Computed values

AuCuAl2Se4 (space group I-4)
functional: DFT-HSE06
calculated E_g^dir: 1.758 eV

ordered Cs0.5K0.5LiS (space group P4mm)
functional: DFT-PBEsol
second-order elastic constant C13: 14.10 GPa
second-order elastic constant C33: 24.24 GPa
second-order elastic constant C44: 9.57 GPa
Hill-averaged Poisson ratio: 0.240
longitudinal sound velocity v_l (polycrystalline): 3.667 km/s
speed of sound (shear waves, polycrystal): 2.145 km/s

Ni2Cu3 (space group R-3m)
functional: rev-vdW-DF2
magnetic moment: 0.06 μ_B/atom

ordered Mn2RuAl1.5Ga1.5 (space group I4/mmm)
functional: DFT-r2SCAN
enthalpy of formation: -0.34 eV/atom

Mo2W2Se7S (space group Cm)
functional: rVV10
min. optical phonon freq. at Γ (imag. as negative): 22.93 cm⁻¹

ordered Mg0.5Zn0.5Se (space group R-3m)
functional: DFT-HSE06
calculated E_g^dir: 1.578 eV

Hf2ZrGeO8 (space group I-4)
functional: DFT-PBEsol
remark: without LO-TO splitting
highest optical phonon frequency at Γ: 740 cm⁻¹

Ba3Sb2O8 (space group R-3m), -2.4% biaxial strain in the (0001) plane
functional: DFT-HSE06
V/N: 17.1 Å3/atom

BaPtAu4 (space group Cmmm), at 4 GPa
functional: DFT-HSE06
min. optical phonon freq. at Γ (imag. as negative): 48.21 cm⁻¹

Ba5Bi2OSe (space group P4/mmm), on the lattice of Ba5Bi2OTe
functional: MACE-MPA-0 (machine-learned potential)
remark: without LO-TO splitting
highest optical phonon frequency at Γ: 149 cm⁻¹

ordered Al0.75In0.25O (space group Amm2)
functional: HISS
hole effective mass (harmonic mean over directions): 0.948 m0
max. Γ phonon freq. (computed cell): 749.4 cm⁻¹

MgWPd6 (space group P4/mmm)
functional: DFT-PBEsol
near-Fermi-level density of states (DOS, window half-width ≈ 0.2 eV): 0.358 states/eV per atom
G_VRH: 94.59 GPa
polycrystalline Young's modulus (Hill): 243.6 GPa
second-order elastic constant C11: 290.6 GPa
second-order elastic constant C12: 147.3 GPa
second-order elastic constant C13: 143.8 GPa

ordered Ta0.5Nb0.5AsP (space group Cm)
functional: PET-OMAD-S (machine-learned potential)
G_VRH: 86.91 GPa
polycrystalline Young's modulus (Hill): 216.3 GPa
Hill-averaged Poisson ratio: 0.244
longitudinal sound velocity v_l (polycrystalline): 5.644 km/s
speed of sound (shear waves, polycrystal): 3.282 km/s
Θ_D (elastic): 424.5 K

Sn3CGe2 (space group I-4m2)
functional: DFT (LDA)
second-order elastic constant C33: 117.3 GPa
second-order elastic constant C44: 53.15 GPa
Hill-averaged Poisson ratio: 0.254
theoretical Vickers hardness (H_v, empirical model): 6.522 GPa
longitudinal sound velocity v_l (polycrystalline): 4.573 km/s
speed of sound (shear waves, polycrystal): 2.628 km/s

Y3LuCo4 (space group Cm)
functional: r2SCAN+SOC
near-Fermi-level density of states (DOS, window half-width ≈ 0.2 eV): 0.933 states/eV per atom

1T-vanadium diselenide
functional: rVV10
magnetic moment: 0.25 μ_B/atom

RbKInF5 (space group Pmmm)
functional: DFT-r2SCAN
remark: doubtful
hole effective mass (harmonic mean over directions): 3.949 m0

Co2Al2Ge (space group P-3m1)
functional: DFT-PBEsol
electrical resistivity at 300 K: 10.7 μΩ-cm

In4AsPSb2 (space group I-4), +2% uniaxial strain along [001]
functional: DFT-r2SCAN
energy difference ΔE with respect to the unstrained lattice: 1.843 meV per atom
σ (uniaxial, tension positive): 0.976 GPa

BaSnZnSb2 (space group Cmc21), at 3 GPa
functional: DFT-PBEsol
remark: without LO-TO splitting
highest optical phonon frequency at Γ: 173 cm⁻¹

Ba2Bi2O5 (space group P21/c)
functional: DFT-PBEsol
static ε_r: 31.7

CaZrB4 (space group P6/mmm)
functional: optB88-vdW
V/N: 11.2 Å3/atom

Au2HgSnSSe3 (space group Cm)
functional: DFT-r2SCAN
V/N: 27.1 Å3/atom

BaSrAu (space group P2/m)
functional: DFT-r2SCAN
near-Fermi-level density of states (DOS, window half-width ≈ 0.4 eV): 0.826 states/eV per atom
max. Γ phonon freq. (computed cell): 106.7 cm⁻¹

PbMgSSe (space group C2/m)
functional: WC
remark: doubtful: it includes the strain energy of another functional's geometry
enthalpy of formation: -0.83 eV/atom

ordered Ga0.25Al0.75N (space group R-3m), +1.5% uniaxial strain along [1-100]
functional: DFT-PBEsol
V/N: 8.6 Å3/atom

W2IrRu (space group P4/mmm)
functional: DFT-r2SCAN
mass density: 18.44 g/cm³
mean NN distance: 2.745 Å
lattice parameter along the a axis: 2.775 Å
lattice constant c: 7.730 Å
Ru-site bond length averaged over the 12 nearest neighbours: 2.749 Å

CdZnGeSe4 (space group I-4), +1.2% uniaxial strain along [100]
functional: DD-RSH-CAM
calculated E_g^dir: 2.128 eV

ordered Mg0.2Cd0.8S0.4Se0.6 (space group R3m)
functional: Hartree-Fock
second-order elastic constant C33: 90.82 GPa
second-order elastic constant C44: 17.11 GPa
Hill-averaged Poisson ratio: 0.327
longitudinal sound velocity v_l (polycrystalline): 4.159 km/s
speed of sound (shear waves, polycrystal): 2.110 km/s
Θ_D (elastic): 229.4 K

Nb4MoC2N3 (space group P-6m2)
functional: DFT-r2SCAN
calculated band gap E_g: 0.00 eV

PdPtBr6 (space group R-3)
functional: DFT-HSE06
V/N: 25.9 Å3/atom

Ag2AlBS4 (space group I-4), -1.5% biaxial strain in the (001) plane
functional: DFT-HSE06
calculated E_g^dir: 3.469 eV